First-principles data

When Ag7NiF12 (R-3, #148) is calculated with r²SCAN+U (remark: may be too low, without LO-TO splitting), the ω_max is 404 cm^-1.
When InSbSe (Cm, #8) is calculated with r²SCAN+rVV10, the ω_max is 218 cm^-1, the maximum ω_LO(Γ) is 215 cm^-1, the average phonon frequency ⟨ω⟩ is 120 cm^-1, the Debye temperature from the mean lattice vibrational frequency is 230 K, the widest gap in the phonon density of states is 13 cm^-1 and the ZPE is 22.3 meV atom⁻¹.
We ran r²SCAN on LaY3S6 (P21/m, #11) and found that its ω_max is 359 cm^-1, its maximum ω_LO(Γ) is 359 cm^-1, its average phonon frequency ⟨ω⟩ is 191 cm^-1, its Debye temperature from the mean lattice vibrational frequency is 366 K, its widest gap in the phonon density of states is 0 cm^-1 and its ZPE is 35.5 meV atom⁻¹.
When Sr5Bi3F (I4/mcm, #140) is calculated with r²SCAN+rVV10, the ω_max is 283 cm^-1, the maximum ω_LO(Γ) is 281 cm^-1, the average phonon frequency ⟨ω⟩ is 105 cm^-1, the Debye temperature from the mean lattice vibrational frequency is 201 K, the widest gap in the phonon density of states is 49 cm^-1 and the ZPE is 19.5 meV atom⁻¹.
When Ca2Ge7O16 (P-4b2, #117) is calculated with r²SCAN, the ω_max is 884 cm^-1, the maximum ω_LO(Γ) is 882 cm^-1, the average phonon frequency ⟨ω⟩ is 418 cm^-1, the Debye temperature from the mean lattice vibrational frequency is 802 K, the widest gap in the phonon density of states is 78 cm^-1 and the ZPE is 77.7 meV atom⁻¹.
When BaGa2O4 (Cc, #9) is calculated with r²SCAN, the ω_max is 742 cm^-1, the average phonon frequency ⟨ω⟩ is 335 cm^-1, the Debye temperature from the mean lattice vibrational frequency is 642 K, the widest gap in the phonon density of states is 41 cm^-1, the ZPE is 62.3 meV atom⁻¹ and the specific isochoric heat capacity c_v at T = 298 K is 0.399 J/g·K.
We ran r²SCAN+U on Ca3Mn(SO4)2(OH)6·3H2O (P63/mmc, #194) and found that its ω_max is 3613 cm^-1, its maximum ω_LO(Γ) is 3613 cm^-1, its average phonon frequency ⟨ω⟩ is 866 cm^-1, its Debye temperature from the mean lattice vibrational frequency is 1661 K, its widest gap in the phonon density of states is 1814 cm^-1 and its ZPE is 161.0 meV atom⁻¹.
When K3Zn(NO3)Cl4 (Pnma, #62) is calculated with r²SCAN, the ω_max is 1439 cm^-1, the maximum ω_LO(Γ) is 1439 cm^-1, the average phonon frequency ⟨ω⟩ is 279 cm^-1, the Debye temperature from the mean lattice vibrational frequency is 535 K, the widest gap in the phonon density of states is 408 cm^-1 and the ZPE is 51.9 meV atom⁻¹.
When Y3VO5(OH)3 (P21/m, #11) is calculated with r²SCAN+U, the ω_max is 3763 cm^-1, the maximum ω_LO(Γ) is 3763 cm^-1, the average phonon frequency ⟨ω⟩ is 613 cm^-1, the Debye temperature from the mean lattice vibrational frequency is 1176 K, the widest gap in the phonon density of states is 2722 cm^-1 and the ZPE is 114.0 meV atom⁻¹.
When CaIn2SnTe4 (P2/m) is calculated with r²SCAN+rVV10, the ω_max is 190 cm^-1, the average phonon frequency ⟨ω⟩ is 88 cm^-1, the Debye temperature from the mean lattice vibrational frequency is 169 K, the widest gap in the phonon density of states is 31 cm^-1, the ZPE is 16.4 meV atom⁻¹ and the specific isochoric heat capacity c_v at T = 298 K is 0.218 J/g·K.
We ran r²SCAN+rVV10 on Rb2AgCdBr5 (Cmc21, #36) and found that its ω_max is 180 cm^-1, its average phonon frequency ⟨ω⟩ is 87 cm^-1, its Debye temperature from the mean lattice vibrational frequency is 166 K, its widest gap in the phonon density of states is 0 cm^-1, its ZPE is 16.1 meV atom⁻¹ and its specific isochoric heat capacity c_v at T = 298 K is 0.279 J/g·K.
We ran r²SCAN on LuCuS2 (Pnma) and found that its ω_max is 372 cm^-1, its maximum ω_LO(Γ) is 372 cm^-1, its average phonon frequency ⟨ω⟩ is 178 cm^-1, its Debye temperature from the mean lattice vibrational frequency is 341 K, its widest gap in the phonon density of states is 43 cm^-1 and its ZPE is 33.1 meV atom⁻¹.
We ran r²SCAN on BaAg2VS4 (I222) (remark: may be too low, without LO-TO splitting) and found that its ω_max is 437 cm^-1.
We ran r²SCAN on In4GeS4 (Pa-3, #205) and found that its ω_max is 330 cm^-1, its maximum ω_LO(Γ) is 330 cm^-1, its average phonon frequency ⟨ω⟩ is 179 cm^-1, its Debye temperature from the mean lattice vibrational frequency is 343 K, its widest gap in the phonon density of states is 49 cm^-1 and its ZPE is 33.3 meV atom⁻¹.
We ran r²SCAN on Th2N2S (P-3m1, #164) and found that its ω_max is 610 cm^-1, its maximum ω_LO(Γ) is 609 cm^-1, its average phonon frequency ⟨ω⟩ is 268 cm^-1, its Debye temperature from the mean lattice vibrational frequency is 515 K, its widest gap in the phonon density of states is 0 cm^-1 and its ZPE is 49.9 meV atom⁻¹.
We ran r²SCAN+U on KGe2V3O9 (P63/mmc, #194) and found that its ω_max is 1019 cm^-1, its average phonon frequency ⟨ω⟩ is 384 cm^-1, its Debye temperature from the mean lattice vibrational frequency is 736 K, its widest gap in the phonon density of states is 181 cm^-1, its ZPE is 71.4 meV atom⁻¹ and its specific isochoric heat capacity c_v at T = 298 K is 0.575 J/g·K.
We ran r²SCAN on cubic Mg3B7O13Br boracite and found that its ω_max is 1294 cm^-1, its maximum ω_LO(Γ) is 1269 cm^-1, its average phonon frequency ⟨ω⟩ is 621 cm^-1, its Debye temperature from the mean lattice vibrational frequency is 1192 K, its widest gap in the phonon density of states is 0 cm^-1 and its ZPE is 115.6 meV atom⁻¹.
When Ge5Te4Se (C2/m) is calculated with r²SCAN+rVV10 (remark: has imaginary modes; may be too low, without LO-TO splitting), the ω_max is 186 cm^-1.
We ran r²SCAN on Gd5In3O (I4/mcm, #140) and found that its ω_max is 385 cm^-1, its average phonon frequency ⟨ω⟩ is 122 cm^-1, its Debye temperature from the mean lattice vibrational frequency is 234 K, its widest gap in the phonon density of states is 184 cm^-1, its ZPE is 22.7 meV atom⁻¹ and its specific isochoric heat capacity c_v at T = 298 K is 0.188 J/g·K.
We ran r²SCAN+rVV10 on vacancy-ordered double perovskite Cs2PtCl6 and found that its ω_max is 333 cm^-1, its average phonon frequency ⟨ω⟩ is 156 cm^-1, its Debye temperature from the mean lattice vibrational frequency is 300 K, its widest gap in the phonon density of states is 117 cm^-1, its ZPE is 29.0 meV atom⁻¹ and its specific isochoric heat capacity c_v at T = 298 K is 0.313 J/g·K.
When NaLaSe2 (R-3m) is calculated with r²SCAN+rVV10, the ω_max is 218 cm^-1, the maximum ω_LO(Γ) is 218 cm^-1, the average phonon frequency ⟨ω⟩ is 123 cm^-1, the Debye temperature from the mean lattice vibrational frequency is 236 K, the widest gap in the phonon density of states is 0 cm^-1 and the ZPE is 22.9 meV atom⁻¹.
We ran r²SCAN on Cu4HfSe4 (I-42m, #121) and found that its ω_max is 276 cm^-1, its maximum ω_LO(Γ) is 272 cm^-1, its average phonon frequency ⟨ω⟩ is 137 cm^-1, its Debye temperature from the mean lattice vibrational frequency is 263 K, its widest gap in the phonon density of states is 72 cm^-1 and its ZPE is 25.5 meV atom⁻¹.
We ran r²SCAN on alpha-Mg2V2O7 (P21/c) and found that its ω_max is 1025 cm^-1, its maximum ω_LO(Γ) is 1025 cm^-1, its average phonon frequency ⟨ω⟩ is 423 cm^-1, its Debye temperature from the mean lattice vibrational frequency is 811 K, its widest gap in the phonon density of states is 96 cm^-1 and its ZPE is 78.6 meV atom⁻¹.
We ran r²SCAN+rVV10 on CmTeCl (P4/nmm) (remark: may be too low, without LO-TO splitting) and found that its ω_max is 281 cm^-1.
We ran r²SCAN on C15 ZrCo2 (Fd-3m, #227) and found that its ω_max is 322 cm^-1, its average phonon frequency ⟨ω⟩ is 182 cm^-1, its Debye temperature from the mean lattice vibrational frequency is 350 K, its widest gap in the phonon density of states is 0 cm^-1, its ZPE is 33.9 meV atom⁻¹ and its specific isochoric heat capacity c_v at T = 298 K is 0.333 J/g·K. In experiments on it, the Debye temperature is 420 K (from elastic constants).
We ran r²SCAN on AgAsSe2 (P4mm, #99) (remark: has imaginary modes; may be too low, without LO-TO splitting) and found that its ω_max is 269 cm^-1.
When CaAl2Si2-type BaMg2As2 is calculated with r²SCAN+rVV10, the ω_max is 306 cm^-1, the maximum ω_LO(Γ) is 305 cm^-1, the average phonon frequency ⟨ω⟩ is 168 cm^-1, the Debye temperature from the mean lattice vibrational frequency is 322 K, the widest gap in the phonon density of states is 25 cm^-1 and the ZPE is 31.2 meV atom⁻¹.
When KHo(CO3)2 (C2/c, #15) is calculated with r²SCAN, the ω_max is 1660 cm^-1, the maximum ω_LO(Γ) is 1660 cm^-1, the average phonon frequency ⟨ω⟩ is 529 cm^-1, the Debye temperature from the mean lattice vibrational frequency is 1015 K, the widest gap in the phonon density of states is 289 cm^-1 and the ZPE is 98.4 meV atom⁻¹.
When NaInSe2 (R-3m, #166) is calculated with r²SCAN, the ω_max is 224 cm^-1, the maximum ω_LO(Γ) is 224 cm^-1, the average phonon frequency ⟨ω⟩ is 126 cm^-1, the Debye temperature from the mean lattice vibrational frequency is 242 K, the widest gap in the phonon density of states is 0 cm^-1 and the ZPE is 23.5 meV atom⁻¹.
When full-Heusler ScCo2Sn is calculated with r²SCAN, the ω_max is 293 cm^-1, the average phonon frequency ⟨ω⟩ is 188 cm^-1, the Debye temperature from the mean lattice vibrational frequency is 360 K, the widest gap in the phonon density of states is 33 cm^-1, the ZPE is 34.9 meV atom⁻¹ and the specific isochoric heat capacity c_v at T = 298 K is 0.329 J/g·K.
We ran r²SCAN on Cd2Nb2O7 (Ima2, #46) and found that its ω_max is 911 cm^-1, its maximum ω_LO(Γ) is 901 cm^-1, its average phonon frequency ⟨ω⟩ is 315 cm^-1, its Debye temperature from the mean lattice vibrational frequency is 604 K, its widest gap in the phonon density of states is 82 cm^-1 and its ZPE is 58.5 meV atom⁻¹.
We ran r²SCAN on Nd2As4O9 (P-1) and found that its ω_max is 845 cm^-1, its maximum ω_LO(Γ) is 845 cm^-1, its average phonon frequency ⟨ω⟩ is 333 cm^-1, its Debye temperature from the mean lattice vibrational frequency is 638 K, its widest gap in the phonon density of states is 30 cm^-1 and its ZPE is 61.9 meV atom⁻¹.